| compound | space group | method | volume [Å³ per atom] |
|---|---|---|---|
| Al2Hf2O7 | C2/m, No. 12 | r2SCAN | 12.2 |